First-principles data

PET-OMat-S (machine-learned potential) run on C3Si5 (Pm, No. 6), bismuth replacing silicon (site 4 of 5), 1-in-20 replacement finished: ΔE_sub = 4.1 eV
r2SCAN+D3(BJ) run on PtS2Se2Zr (Pm, No. 6), sheet, thickness of 2 layers (remark: doubtful) finished: E_vac − E_CBM = 4.9 eV
PBE+D3(BJ) run on CsGaS2-mC16 (C2/c), (001) surface, 13.8 Å film (remark: doubtful: it includes the strain energy of another functional's geometry) finished: γ_surf = 0.5 J m-2
DFT-PBE run on alpha-SnS (Pnma), (110) surface, 7.6 Å film finished: ionization potential = 5.1 eV [measured: SnS (Pnma): ionisation energy = 4.71 eV (single crystal, 300 K, XPS)]
DFT (LDA) run on GaB2N3 (Imm2), (100) surface, 8.2 Å film finished: E_vac − E_CBM = 4.0 eV
DFT-PBE run on InTe (I4/mcm), (101) surface, 8.1 Å film finished: E_vac − E_CBM = 4.0 eV
DFT-PBE run on CaMg2Sb2 (P-3m1), (0001) surface, 14.9 Å film (remark: doubtful: it includes the strain energy of another functional's geometry) finished: γ_surf = 0.6 J m-2
DFT-r2SCAN run on TiSSe (P63mc), sheet, 2 layers finished: computed electronic band gap = 0.6 eV
DFT-PBEsol run on GeSn (F-43m, No. 216), (110) surface, d_slab = 6.6 Å, hydrogen termination finished: computed electronic band gap = 0.8 eV
DFT-PBEsol run on half-Heusler BiCuMg, (110) surface, 11.2 Å slab finished: average DOS within approximately ±0.2 eV of the Fermi level = 0.209 states/eV per atom
DFT-PBEsol run on MoPb2 (P6222, No. 180), (0001) surface, 10.1 Å slab finished: γ_surf = 0.8 J m-2
DFT-PBE run on NbOSe (P63mc, No. 186), sheet, 1L (remark: doubtful) finished: E_vac − E_F = 5.3 eV
DFT-PBEsol run on MoN2Ti (P-6m2, No. 187), (11-20) surface, 8.6 Å slab finished: average DOS within approximately ±0.2 eV of the Fermi level = 0.666 states/eV per atom
WC run on Cd2Mn3O8 (P63mc, No. 186) finished: maximum site-projected spin moment = 2.736 Bohr magnetons
SevenNet-0 (machine-learned potential) run on CHfSiTi (Pmn21, No. 31) (remark: doubtful: it relaxed to a cell whose proportions differ from the given one's by over 8%) finished: lowest zone-centre optic mode frequency (negative when imaginary) = 80.62 cm^-1
PET-OMat-S (machine-learned potential) run on IrRh4Al5 (P4/m), neutral Al vacancy (next to 8 Rh), 30-atom cell, from the pure elements finished: defect formation energy = 2.3 eV